Simulation summary

* the gas-phase dissociation GeH4⁺ (rearranged) → GeH3 + H⁺: ωB97M-V//ωB97X-D3(BJ) (remark: not checked against measurements) energy change on dissociation at 0 K 6.81 eV
* bare Ru(0001) versus α-cristobalite SiO2(101) with 4.9 Cl per nm², initial uptake of tricarbonyl(trimethylenemethane)ruthenium after the inhibitor (dimethylamino)trimethylsilane (100 Pa; a layer with a one-molecule gap in each cell wherever it stays), precursor partial pressure 10 Pa: transition-state theory on r2SCAN+rVV10 (no better than guessing on published processes) (remark: this method missed its lab check on sticking probabilities; first steps on ideal surfaces, not a film's selectivity; this approach missed its lab check on selectivity; uptake on Ru(0001) may be too high) log10 of the uptake rate on Ru(0001) over that on chlorinated cristobalite (150 °C) 20.6, log10 of the uptake rate on Ru(0001) over that on chlorinated cristobalite (250 °C) 17.2, log10 of the uptake rate on Ru(0001) over that on chlorinated cristobalite (350 °C) 14.9
* alpha-hafnium diantimonide, r2SCAN-relaxed structure, c < a < b: r2SCAN + Boltzmann transport with a constant mean free path (remark: not checked against measurements) orbital MR (B ⊥ I, Bλ = 100 T nm, three-axis average) 3.9 %, orbital MR (B ⊥ I, Bλ = 1000 T nm, three-axis average) 120 %, longitudinal orbital MR (three-axis average, field × mean free path = 100 T nm) 1.2 %, longitudinal orbital MR (three-axis average, field × mean free path = 1000 T nm) 13 %
* sapphire (alumina), Rh_Al defect, net spin moment: 1 μB for charge +1, 0 μB for charge 0: DFT-HSE06 (remark: such barriers missed their lab check, and real ones can be far lower) classical hole capture barrier at charge 0 from the configuration coordinate diagram 0.13 eV, Marcus-theory energy barrier to hole capture, initial charge 0 0.11 eV
* free-standing SnO₂ in the rutile structure (P42/mnm, (101) slab, thickness = 6 cation layers), surface loading of 1 NH₃ for every 27 Å² of each face: r2SCAN+rVV10 (remark: not checked against measurements) surface energy per unit area (mean of both faces, relative to the crystal and free NH3 at 0 K) 0.8 J m⁻², E − E(bulk P42/mnm rutile + free NH₃) at 0 K 235.0 meV per cation, E_ads per NH₃ on the clean slab (negative if exothermic) -1.868 eV
* the reaction MoO(Cp)* → MoO* + (Cp)* on Mo(110): RPBE//rev-vdW-DF2 (remark: this method puts whole depositions too far uphill) reaction energy at infinite separation of the adsorbed species 0.35 eV
* HfZrO4 in Pc, La on Zr's site, polar orthorhombic phase, Hf and Zr in alternate (001) planes, charge -1: DFT-r2SCAN O Bader charge (one atom, 4.6 Å from the defect center) -1.33 e
* sinoite (disilicon dinitride oxide), O_N-Hᵢ pair, charge +1, spin 1/2, about C1 symmetry, nucleus: O with 2 Si at 1.60 to 1.65 Å, 2.34 Å from the atom with the most spin: PBEsol on HSE06 geometries (remark: this charge is never the stable one) isotropic part of the ¹⁷O hyperfine tensor -27.3 MHz, uniaxial hyperfine constant b of the oxygen-17 nucleus (A∥ = a + 2b) -5.50 MHz, e²qQ/h for ¹⁷O -5.14 MHz, atomic spin population (Voronoi partitioning) 0.034 electrons
* rearranged form of amorphous SiO2 with OH, recoil ejection of H from the surface, hydrogen at the very top of the slab, attached through 1 H–O bond, recoiling perpendicularly outward, 0 K, 1.45 nm² cell: DFT-r2SCAN (remark: a learned potential made the glass) length of the H-O bond anchoring it to the surface prior to recoil 0.96 Å, pre-kick Bader charge of the kicked H 0.70 e, mean Bader charge ⟨q_O⟩ of its bonding partners before the recoil -1.49 e
* alpha-gallium nitride, In_Ga defect, each chemical potential set to the energy per atom of the pure element: DFT-HSE06 (remark: not checked against measurements) midgap formation energy 1.67 eV, most stable charge state with the Fermi level at midgap 0.00 e, formation energy in the 0 charge state with the Fermi level at the valence band maximum 1.67 eV
* intact O₂ molecule in the interstitial space of amorphous In–Ga–Zn oxide (In/Ga/Zn = 1/4/1), at a site next to a void, relaxing in charge state 0 to triplet O₂ with one O–Zn bond of 2.44 Å and the other O not bonded to any metal, Fermi level at the CBM, relative to O₂ gas: DD-PBE0 (remark: a learned potential made the glass; not checked against measurements, and a related check on crystals missed; without dispersion; one site in one model) defect formation energy, q = 0 1.63 eV, defect formation energy, q = -1 0.50 eV, defect formation energy, q = -2 -1.26 eV
* gaseous ReO3⁺, singlet, cation of: rhenium trioxide: ωB97X-D3(BJ) harmonic frequency ω_1 (of 6 modes, lowest first) 333 1/cm, harmonic frequency ω_2 (of 6 modes, lowest first) 382 1/cm, harmonic frequency ω_3 (of 6 modes, lowest first) 383 1/cm, harmonic frequency ω_4 (of 6 modes, lowest first) 1067 1/cm, harmonic frequency ω_5 (of 6 modes, lowest first) 1068 1/cm, harmonic frequency ω_6 (of 6 modes, lowest first) 1141 1/cm